Calculated properties

B-tantala, Ti interstitial; DD-RSH-CAM (remark: a lower state may be missing; this method missed its lab check on levels); ZPL (h⁺ capture at q = +3): 3.83 eV; relaxation energy E_rel (hole capture, initial charge +3): 1.25 eV; mean energy of the phonons coupled to hole capture by a centre of charge +3: 77 meV; lower bound on the electron–phonon coupling strength (Huang–Rhys S) for hole capture at defect charge +3: 16.2; classical barrier height Eb for nonradiative h⁺ capture at q = +3: 1.34 eV; peak photon energy emitted if hole capture by the +3 charge state is radiative: 2.58 eV
Al₃YN₄ (#8), Na incorporated on the Al sublattice, ordered-alloy cell, site 2a, N coordination number 4, mean interatomic distance to these N atoms 1.95 Å; r²SCAN with HSE06 band edges; zero-phonon energy for electron capture at a centre of charge -1: 2.20 eV; relaxation energy for electron capture in charge state -1: 0.56 eV; average phonon energy for electron capture in charge state -1: 66 meV; lower bound on the Huang–Rhys factor S for electron capture in charge state -1: 8.5; classical barrier for nonradiative electron capture in the -1 charge state: 1.21 eV; emission FWHM at 300 K for electron capture in charge state -1: 0.49 eV
beta-silicon nitride (#176), C incorporated on the N sublattice, Wyckoff 2c, CN = 3 (Si), d_avg = 1.73 Å; r²SCAN with HSE06 band edges (remark: this method missed its lab check on levels); zero-phonon energy for electron capture at a centre of charge 0: 3.12 eV; relaxation energy for electron capture in charge state 0: 0.81 eV; average phonon energy for electron capture in charge state 0: 92 meV; lower bound on the Huang–Rhys factor S for electron capture in charge state 0: 8.8; classical barrier for nonradiative electron capture in the 0 charge state: 1.65 eV; emission FWHM at 300 K for electron capture in charge state 0: 0.66 eV
zinc-blende GaAs (F-43m), Sb on Ga's site; r²SCAN with HSE06 band edges; zero-phonon energy for electron capture at a centre of charge +2: 0.70 eV
indium gallium zinc oxide (ZnInGaO₄) (#160), Ti incorporated on the In sublattice; r²SCAN with HSE06 band edges + a polaron self-interaction correction (remark: this method missed its lab check on levels); ZPL (h⁺ capture at q = 0): 2.82 eV; relaxation energy E_rel (hole capture, initial charge 0): 0.75 eV; mean energy of the phonons coupled to hole capture by a centre of charge 0: 64 meV; lower bound on the electron–phonon coupling strength (Huang–Rhys S) for hole capture at defect charge 0: 11.7; classical barrier height Eb for nonradiative h⁺ capture at q = 0: 1.42 eV; emission linewidth at 300 K for hole capture by the 0 charge state: 0.56 eV
c-indium(III) oxide, Pd interstitial; DD-RSH-CAM (remark: a lower state may be missing; a charge may not be stable; this method missed its lab check on levels); zero-phonon energy for electron capture at a centre of charge +3: 2.34 eV; relaxation energy for electron capture in charge state +3: 1.42 eV; average phonon energy for electron capture in charge state +3: 63 meV; lower bound on the Huang–Rhys factor S for electron capture in charge state +3: 22.5; classical barrier for nonradiative electron capture in the +3 charge state: 0.15 eV; luminescence peak if a centre of charge +3 captures an electron radiatively: 0.92 eV
ordered PbZr₀.₅Ti₀.₅O₃ (#160), Ni interstitial; r²SCAN with HSE06 band edges (remark: a lower state may be missing); ZPL (h⁺ capture at q = +1): 2.15 eV; relaxation energy E_rel (hole capture, initial charge +1): 1.16 eV; mean energy of the phonons coupled to hole capture by a centre of charge +1: 50 meV; classical barrier height Eb for nonradiative h⁺ capture at q = +1: 0.21 eV; emission linewidth at 300 K for hole capture by the +1 charge state: 0.66 eV
rhombohedral molybdenum disulphide, Sb incorporated on the Mo sublattice; DD-RSH-CAM (remark: this method missed its lab check on levels); zero-phonon energy for electron capture at a centre of charge 0: 1.19 eV; relaxation energy for electron capture in charge state 0: 0.04 eV; luminescence peak if a centre of charge 0 captures an electron radiatively: 1.14 eV; emission FWHM at 300 K for electron capture in charge state 0: 0.11 eV
orthorhombic perovskite PZO (#55), Ag incorporated on the Pb sublattice, 4h Wyckoff site, 8 O neighbours, mean distance 2.73 Å; r²SCAN with HSE06 band edges (remark: this method missed its lab check on levels); zero-phonon energy for electron capture at a centre of charge +1: 3.08 eV; relaxation energy for electron capture in charge state +1: 1.30 eV; average phonon energy for electron capture in charge state +1: 58 meV; classical barrier for nonradiative electron capture in the +1 charge state: 0.61 eV; emission FWHM at 300 K for electron capture in charge state +1: 0.72 eV
zincblende cadmium sulphide (#216), P interstitial; HSE06 (remark: a lower state may be missing; a charge may not be stable; this method missed its lab check on levels); zero-phonon energy for electron capture at a centre of charge +2: 1.20 eV; relaxation energy for electron capture in charge state +2: 0.68 eV; luminescence peak if a centre of charge +2 captures an electron radiatively: 0.52 eV; emission FWHM at 300 K for electron capture in charge state +2: 0.46 eV
4H-silicon carbide, La incorporated on the Si sublattice, lattice site of multiplicity 2 and Wyckoff letter a, bonded to 4 C, bond lengths averaging 1.88 Å; DD-RSH-CAM (remark: this method missed its lab check on levels); zero-phonon energy for electron capture at a centre of charge 0: 2.11 eV; relaxation energy for electron capture in charge state 0: 0.46 eV; average phonon energy for electron capture in charge state 0: 69 meV; lower bound on the Huang–Rhys factor S for electron capture in charge state 0: 6.7; classical barrier for nonradiative electron capture in the 0 charge state: 1.46 eV; luminescence peak if a centre of charge 0 captures an electron radiatively: 1.65 eV
rutile stannic oxide, Cd incorporated on the Sn sublattice; r²SCAN with HSE06 band edges; zero-phonon energy for electron capture at a centre of charge 0: 1.53 eV; relaxation energy for electron capture in charge state 0: 0.53 eV; average phonon energy for electron capture in charge state 0: 64 meV; lower bound on the Huang–Rhys factor S for electron capture in charge state 0: 8.2; classical barrier for nonradiative electron capture in the 0 charge state: 0.48 eV; emission FWHM at 300 K for electron capture in charge state 0: 0.47 eV